With HLE16, we obtain for V substituting for Zr in a sheet of ZrS2 (25% V) a net spin moment of the cell of 1 μB and a largest spin moment on one atom of 2.020 μB.

With GGA-PBEsol, we obtain for monoclinic Bi$_{4}$MoWO$_{12}$ (bismuth molybdenum tungsten oxide) [C2] a hole mass (harmonic mean over directions) of 2.925 m_e and an energy of mixing from Bi2WO6 and Bi2MoO6 in the Aea2 structure of 1.399 meV/atom.

Calculations on trigonal Pb$_{2}$K$_{2}$AsSb [P3m1] with GGA-PBEsol yield an elastic constant C13 of 14.08 GPa, an elastic constant C33 of 26.34 GPa, an elastic constant C44 of 12.88 GPa, a Poisson's ratio (Hill average) of 0.263, a longitudinal speed of sound in a polycrystal of 2.618 km/s and a transverse speed of sound in a polycrystal of 1.485 km/s.

Calculations on tetragonal MnSrBa$_{2}$SO$_{5}$ [I4mm] with PBEsol+DMFT yield a calculated band gap of 0.00 eV.